Computed values

We ran r2SCAN+rVV10 on monolayer MoS2, after adsorbing 8.6 H per nm² (1.40 nm² cell) (remark: a rebuilt layer, which a real surface needn't reach) and found that its average Bader charge on added H atoms coordinated to 1 S is 0.07 e and its average H–S bond length of added H bonded to 1 S is 1.391 Å.
We ran HSE06 on an O vacancy (charge +1; the missing O was bonded to 2 In and 1 Ga; nearest metals Ga at 1.9 Å, In at 2.7 Å, Ga at 3.0 Å, Ga at 3.2 Å and In at 3.2 Å) in a-In-Ga-O (cation ratio In:Ga = 1:2) (remark: not checked against measurements; a learned potential made the glass; it may ionize in a larger cell) and found that its energy above the average of the two neighbouring charge states (positive values indicate a form that is never stable) is 0.40 eV.
When the gas-phase reaction BCl3(C2H4) → BCl3 + C2H4 is calculated with ωB97M(2)//PBE0-D3(BJ) (remark: this method missed its lab check; a ligand is only loosely held), the bond dissociation enthalpy (BDE) at 298 K is 6.0 kJ/mol.
We ran r²SCAN on a Ga atom (bonded to 5 O; 3.71 Å from the defect) at interstitial H (charge +1; as a hydroxyl; nearest metals Ga at 2.4 Å, Ga at 2.6 Å, Ga at 2.6 Å, Ga at 2.8 Å and Ga at 3.4 Å) in amorphous Ga-Zn oxide (Ga:Zn = 5:1) (remark: not checked against measurements; a learned potential made the glass; includes a lasting rearrangement of the glass; without the cell's charged background, about 0.2 eV higher per unit of positive charge; with the core hole its sign may differ) and found that its initial-state Ga 1s core-level binding energy shift relative to the Ga average in the defect-free film is 0.06 eV and its ΔE_B(Ga 1s, initial state) with respect to the same site in the defect-free cell is 0.22 eV.